Calculated properties

Task: estimate the HSE06-D3(BJ)//r2SCAN+rVV10 result for the reaction N-H* + BCl3 → N-BCl2* + HCl (first ligand exchange) on (NH2 + H)/Si(100)-(2×1) at one pair per dimer with all NH2 along the same edge of the row (A_cell = 1.18 nm²) (remark: its k-points omit Γ, so the gap may be too wide).
Answer: calculated band gap of the thin slab before the reaction step (surface states included) 1.96 eV, highest occupied level of the slab relative to the vacuum level before the reaction -4.82 eV, lowest unoccupied orbital energy of the unreacted slab on the vacuum scale -2.86 eV, calculated electronic gap of the thin slab model with its surface states following the reaction and release of any volatile product 2.00 eV, top of the slab's occupied states referenced to vacuum after the step once any gaseous product has left -5.13 eV and post-reaction slab LUMO (vs. vacuum, any volatile product removed) -3.13 eV

Task: estimate the HSE06-D3(BJ)//r2SCAN+rVV10 result for the etch step (*O)SiF3 + H2O(g) → *OH + SiF3(OH)(g) (H2O breaking the last Si-O back bond; once the site has reacted with 2 HF) on (101) surface of α-cristobalite SiO2 with 4.9 fluorine atoms per square nanometer (A_cell = 1.63 nm²).
Answer: calculated initial thin-slab band gap including surface states 8.10 eV, highest occupied level of the slab relative to the vacuum level before reaction -10.12 eV, slab conduction band minimum (CBM) including surface states, relative to vacuum, before reaction -2.02 eV, calculated electronic gap of the thin slab model at the TS geometry, counting surface states 8.11 eV, calculated gap between the highest occupied and lowest unoccupied levels of the thin slab, surface states included, after the step and loss of any gaseous product 7.95 eV and top of the slab's occupied states relative to vacuum at the end of the step, with any evolved gas removed -9.79 eV